Simulation summary

4H-SiC (P63mc) with Mg on 2.78% of the C sites (1.3×10²¹ cm⁻³) (periodic array of neutral dopants, site beside 4 Si (quasi-cubic), at the undoped r2SCAN lattice, site symmetry 1) was studied in r2SCAN meta-GGA (remark: not checked against measurements; another form is close in energy, and other methods may prefer it), where its strain along the c axis if the cell were allowed to relax equals 0.813 %, its in-plane lattice strain (⊥ c) on relaxing the cell equals 0.447 %, its relative change in lattice parameter per unit dopant concentration equals 4.23 Å³ and its computed band gap change due to dopant-induced lattice strain alone equals -0.018 eV.